Simulation summary

When rhodium orthovanadate (Cmcm, No. 63) is calculated with DFT-HSE06, the calculated least direct gap is 2.36 eV and the calculated band gap with spin-orbit coupling is 2.14 eV.
We ran DFT-HSE06 on Cs2CuP (Cmcm, No. 63) and found that its calculated least direct gap is 1.79 eV and its calculated band gap with spin-orbit coupling is 1.57 eV.